First-principles data

When BaCu2Ga2 in #139 is calculated with HSEsol, the D(E) averaged from about 0.2 eV below to about 0.2 eV above E_F is 0.399 states/eV per atom.

We ran PBEsol on In3Ga3As2Sb4 in #156 and found that its formation energy from the elements is -0.10 eV atom⁻¹.

When FeCo2Pd in #99 is calculated with PET-OMat-S (machine-learned potential), the formation energy from the elements is 0.01 eV atom⁻¹.

When Pd5Sn7 in I4mm (-4.5% uniaxial strain along [100], other dimensions held) is calculated with r2SCAN, the lowest zone-center optical phonon frequency (negative if imaginary) is 55.79 cm⁻¹.

When scandium(III) sulfide in #15 is calculated with r2SCAN, the formation energy from the elements is -2.21 eV atom⁻¹. Experimentally, Sc2S3 (Fddd) has a formation enthalpy of -1171.5 kJ/mol (298 K).

When Co2ZnSn in #139 is calculated with r2SCAN, the cell parameter a is 4.211 Å, the lattice parameter c is 5.959 Å, the mass per unit volume is 9.490 g/cm3, the mean nearest-neighbor separation is 2.579 Å and the average bond length from Sn to its 8 closest atoms is 2.579 Å.

When MoSn3S7Se in #156 is calculated with HSE06 (remark: doubtful: it includes the strain energy of another functional's geometry), the formation energy from the elements is -0.37 eV atom⁻¹.

When NaC2N2Br in #12 is calculated with r2SCAN, the formation energy from the elements is 0.04 eV atom⁻¹.